r²SCAN predicts that Mg4AlSn (P4/mmm) has an a-axis length of 4.710 Å, a lattice parameter c of 6.740 Å, a mass density of 2.698 g cm⁻³, a mean distance to the closest neighbouring atom of 2.876 Å and a shortest interatomic distance d_min of 2.866 Å.
optB88-vdW gives the (10-10) surface of Al₂W₃Ti₃ (R32, no. 155) (4.1-Å-thick slab) (remark: doubtful: it includes the strain energy of another functional's geometry) a surface energy per unit area of 2.20 J/m^2.